According to DFT (PBEsol), TaNbVSi6 (P2) has a θ_D from the mean sound velocity of 650.7 K.